{"formula": "one Br atom filling a single Al vacancy in the top atomic layer of the Al-terminated (110) facet of Al₃Ti", "case": "Br shifts off the site during geometry optimization", "xc": "BEEF-vdW on rescaled rev-vdW-DF2 geometries", "remark": "the same calculation in rev-vdW-DF2 missed its lab check on pure metals", "substitution energy (Br taken from gaseous HBr minus ½ H2, Al returned to solid Al) [eV]": -0.52, "segregation energy (from the like site 5.4 Å deep, negative if this site is favored) [eV]": -2.83}
{"formula": "Al₃Li", "sg": "Pm-3m", "case": "Cl at the Al position", "xc": "PBEsol + defect scattering theory", "remark": "not checked against measurements", "residual resistivity in the dilute limit [μΩ cm per at.%]": 11.8}
{"formula": "reaction NH₃* + O* → NH₂* + OH* on the Al/Co-terminated CoAl(110) surface", "xc": "rev-vdW-DF2", "N-H distance in the transition state (breaking bond) [Å]": 1.58, "H-O distance in the transition state (forming bond) [Å]": 1.07, "magnitude of the transition state's imaginary frequency (rigid slab) [cm-1]": 482, "net Bader charge on the adsorbate in the transition state [e]": -1.42, "zero-point correction to the forward barrier [eV]": -0.14}
{"formula": "reaction WH2Cp2* → WH2(Cp)* + (Cp)* on W(110)", "xc": "r²SCAN+rVV10//rev-vdW-DF2", "remark": "the same calculation in rev-vdW-DF2 missed its lab check; the barrier may be too low, as DFT didn't follow the whole path; the barrier may be far too high, as the path may not begin at the reactant's lowest pose; it probably has a faster way to split", "activation barrier from the adsorbed reactant [eV]": 0.41, "energy of the transition state relative to the gas-phase reactant [eV]": -5.12}
{"formula": "the product complex of the gas-phase ligand exchange WOCl4 + Al(C2H5)3 → WO(C2H5)Cl3 + Al(C2H5)2Cl", "case": "singlet", "xc": "ωB97X-D3(BJ)", "W-Cl distance (bond that the reaction breaks) [Å]": 2.66, "W-Cl Mayer bond order (bond that the reaction breaks)": 0.45, "Al-C distance (bond that the reaction breaks) [Å]": 3.51, "Al-C Mayer bond order (bond that the reaction breaks)": 0.00, "W-C distance (bond that the reaction forms) [Å]": 2.12, "W-C Mayer bond order (bond that the reaction forms)": 1.09}
{"formula": "pristine TiN(100)", "case": "Si atom (bonded to 4 F, and to N of the surface) of intact adsorbed SiF4, coverage = 0.86/nm2", "xc": "PBEsol ΔSCF on r²SCAN+rVV10 geometries", "remark": "its lab check passed, but had no case like this", "core-level Si 2p3/2 binding energy (from the Fermi level, calibrated to one measured line) [eV]": 103.74}
{"formula": "GaN(0001) with H background coverage around the reaction site", "case": "reaction C2H5* + H* → C2H6(g) (recombinative desorption) at two neighbouring top atoms (Ga-C2H5 and Ga-H), H on 3 of every 4 surface atoms, 1.05 nm² slab cell", "xc": "HSE06-D3(BJ)//r²SCAN+rVV10", "remark": "r2SCAN+rVV10 missed its lab check on barriers", "activation barrier [eV]": 2.57, "reverse barrier (from the adsorbed products) [eV]": 0.57}
{"formula": "silicon", "sg": "Fd-3m", "case": "primary Si recoil, 144-atom simulation box at 0 K, one trajectory at recoil energy 17.2 eV, 4 bonded Si neighbours, knock-on along [1 -0.62 0.12] at 43° to the direction towards one of them, Si atom 3.7 Å forward along the recoil axis and 1.0 Å off it", "xc": "RPBE on r²SCAN geometries", "remark": "not checked against measurements", "potential energy over the perfect crystal's (at the trajectory's highest frame) [eV]": 13.43}
{"formula": "AuLiMgSn", "sg": "F-43m", "case": "at the r2SCAN equilibrium geometry", "xc": "r²SCAN + Boltzmann transport with a constant mean free path", "remark": "this method missed its lab check; the lattice has imaginary phonons at 295 K in one or more functionals; the bands' parts of the mean Hall coefficient nearly cancel, so unequal scattering could change even its sign", "ordinary weak-field Hall coefficient at 295 K (negative if electron-like) [×10⁻¹⁰ m³/C]": 2.10}
{"formula": "clean (111) facet of Cu", "case": "reaction Ru(tmm)(CO)3 → Ru(tmm)(CO)2* + CO* (Ru(tmm)(CO)3 = tricarbonyl(trimethylenemethane)ruthenium) at a full inhibitor layer of benzotriazole (bound by benzotriazole → C6H4N3* + ½ H2; 4.7 per nm²), 1.48 nm² supercell, gas pressure 10 Pa", "xc": "transition-state theory on rev-vdW-DF2//r²SCAN+rVV10", "remark": "not checked against measurements; a surface atom is drawn up, over an unknown barrier; from a constrained structure, not a true saddle; with estimated vibrations", "Arrhenius activation energy of the reaction from the adsorbed state (250 °C) [eV]": 2.88, "log10 of the rate constant of the reaction from the adsorbed state in s⁻¹ (250 °C)": -14.7, "log10 of the reaction probability per collision (250 °C)": -29.9}
{"formula": "a-SiO₂ with 4.1 Si-CH₃ groups/nm²", "case": "etch step (*O)3Si(CH3) + H2O(g) → (*O)3Si(OH) + CH4(g) (H2O replacing CH3), at the Si atom initially coordinated to three O at 1.61, 1.64 and 1.66 Å and one C at 1.84 Å, breaking the 1.84 Å bond, 1.45 nm² supercell", "xc": "r²SCAN+rVV10", "remark": "one patch of a glass that a learned potential made; one site of one small amorphous model", "Si-O distance at the transition state (a bond that the reaction forms) [Å]": 1.83, "C-H distance at the transition state (a bond that the reaction forms) [Å]": 1.42, "O-H distance at the transition state (a bond that the reaction breaks) [Å]": 1.17, "Si-C distance at the transition state (a bond that the reaction breaks) [Å]": 2.19, "lower bound on the transition state's imaginary frequency [cm-1]": 1168}
{"formula": "low-density a-InGaZnO₄ model with ρ = 5.24 g·cm⁻³", "case": "In atom (bonded to 5 O; to 6 O without the defect; 2.05 Å from the defect) at an O vacancy (charge +2; the missing O was bonded to 2 In and 2 Zn; nearest metals In at 2.0 Å, Zn at 2.2 Å, Zn at 2.3 Å, Ga at 3.4 Å and Ga at 3.8 Å)", "xc": "r2SCAN", "remark": "such values missed their lab check, which had only other elements; a learned potential made the glass; includes a lasting rearrangement of the glass", "quadrupole coupling C_Q of ¹¹⁵In [MHz]": 313, "field-gradient asymmetry η": 0.61}
{"formula": "gas-phase reaction MoOCl4 + SiCl(OSiH3)3 → Mo(OSi(OSiH3)3)Cl5", "case": "second reactant: a molecular model of a chloride; surface modeled: silica", "xc": "PW6B95-D3(BJ)//ωB97X-D3(BJ)", "remark": "not checked against measurements", "reaction enthalpy at 298 K [kJ/mol]": 6.2}
{"formula": "rutile titanium dioxide", "sg": "P4₂/mnm", "case": "Cu at the Ti position, charge -1, spin 1, about D2h symmetry, nucleus: O with 2 Ti at 1.90 to 1.92 Å and 1 Cu at 1.99 Å, 1.99 Å from the atom with the most spin, mean of 4 alike", "xc": "r²SCAN on HSE06 geometries", "remark": "in a test radical the isotropic part was over 25% off the all-electron value", "isotropic ¹⁷O hyperfine coupling a [MHz]": -26.9, "axial ¹⁷O hyperfine coupling b (A∥ = a + 2b) [MHz]": -12.7}
{"formula": "surface reaction IrCl(CO)₃_ads → IrCl(CO)₂_ads + CO_ads over Ir(111)", "xc": "RPBE//rev-vdW-DF2", "remark": "it probably has a faster way to split", "activation barrier from the adsorbed reactant [eV]": 0.02, "energy of the transition state relative to the gas-phase reactant [eV]": -1.54}
{"formula": "a-InGaZnO (In:Ga:Zn = 1:3:6)", "case": "O atom (bonded to 2 Ga and 2 Zn; 2.68 Å from the defect) at an O vacancy holding two H (charge +2; as one H on metal and a hydroxyl; the missing O was bonded to 1 In, 1 Ga and 2 Zn; nearest metals Ga at 1.9 Å, Zn at 2.0 Å, Zn at 2.2 Å, In at 3.1 Å and Ga at 3.5 Å)", "xc": "r2SCAN", "remark": "such values missed their lab check; a learned potential made the glass", "quadrupole coupling C_Q of ¹⁷O [MHz]": -3.13, "field-gradient asymmetry η": 0.61}
{"formula": "the reaction CH3C(CH3)N* → CH3C(CH2)N* + H* on Si-terminated NiSi2(111)", "xc": "harmonic transition-state theory on RPBE//rev-vdW-DF2", "log10 of the forward rate constant in s⁻¹ (200 °C)": -2.0, "log10 of the forward rate constant in s⁻¹ (300 °C)": 0.4, "log10 of the forward rate constant in s⁻¹ (400 °C)": 2.1, "log10 of the backward rate constant in s⁻¹ (300 °C, per site at unit coverages)": 4.6}
{"formula": "N on O's site in amorphous In-Ga oxide (In:Ga = 3:1)", "case": "at an O site originally bonded to Ga at 1.81 Å, Ga at 1.99 Å, In at 2.10 Å", "xc": "r2SCAN", "remark": "a learned potential made the glass; not checked against measurements, and a related check on crystals missed; the RPA puts such levels lower in energy; one site in one model; includes a lasting rearrangement of the glass", "transition level below conduction band (+1/-1) [eV]": 0.15}
{"formula": "bare Co(0001)", "case": "reaction Ru(EtCp)2 → C14H17Ru* + H* (by C-H scission; Ru(EtCp)2 = bis(ethylcyclopentadienyl)ruthenium) at a full inhibitor layer of 3-hexyne (bound by hexyne → C6H9* + ½ H2; 3.4 per nm²), 1.47 nm² cell, gas at 10 Pa", "xc": "transition-state theory on r²SCAN+rVV10", "remark": "not checked against measurements; a higher saddle may lie on the way; an unconfirmed saddle; with estimated vibrations", "Arrhenius activation energy of the reaction from the adsorbed state (250 °C) [eV]": 2.03, "log10 of the prefactor of the reaction from the adsorbed state in s⁻¹ (250 °C)": 13.1, "log10 of the rate constant of the reaction from the adsorbed state in s⁻¹ (250 °C)": -6.5, "log10 of the reverse rate constant in s⁻¹ (250 °C)": 9.8, "log10 of the reaction probability per collision (250 °C)": -18.7}
{"formula": "TaAs", "sg": "I41md", "case": "free-standing 0.6 nm diameter [110] nanowire, 8 atoms per repeat, as Ta4As4, 300 K, current along the wire", "xc": "RPBE on rescaled r²SCAN geometries", "remark": "not checked against measurements; partly reconstructed from the ideal cut", "ballistic conductance (Fermi level shifted by -0.2 eV) [G₀]": 3.01, "ballistic conductance (Fermi level shifted by -0.1 eV) [G₀]": 3.00, "ballistic conductance (Fermi level shifted by +0.1 eV) [G₀]": 3.00, "ballistic conductance (Fermi level shifted by +0.2 eV) [G₀]": 2.93}
{"formula": "magnesium–bismuth neutral-atom pair in isolation", "case": "most stable electronic state found, E = 0 for the dissociated atoms", "xc": "scalar-relativistic LDA", "remark": "not checked against measurements; lacks spin-orbit coupling, which matters here", "interaction energy (1.6 Å apart) [eV]": 12.07, "interaction energy (1.8 Å apart) [eV]": 5.233, "interaction energy (2 Å apart) [eV]": 1.739, "interaction energy (2.2 Å apart) [eV]": 0.041, "interaction energy (2.4 Å apart) [eV]": -0.669, "interaction energy (2.6 Å apart) [eV]": -0.845}
{"formula": "gas-phase dissociation SiCl2(SMe2)⁻ (in loosely held pieces) → SiCl(SMe2)⁻ + Cl", "xc": "ωB97M-V//ωB97X-D3(BJ)", "remark": "not checked against measurements; a ground state's spin is unsure", "dissociation energy at 0 K [eV]": 4.44}
{"formula": "gas-phase ion-pair formation e⁻ + AlMe(NHMe) → AlMe⁺ + NHMe⁻ + e⁻", "xc": "ωB97M-V//ωB97X-D3(BJ)", "remark": "not checked against measurements", "thermochemical threshold energy at 0 K [eV]": 9.85}
{"formula": "gaseous WCl2Br3", "case": "name: tribromodichlorotungsten", "xc": "ωB97X-D3(BJ)", "smallest Br-W-Cl angle [degrees]": 88, "largest Br-W-Cl angle [degrees]": 175, "Cl-W-Cl angle [degrees]": 93}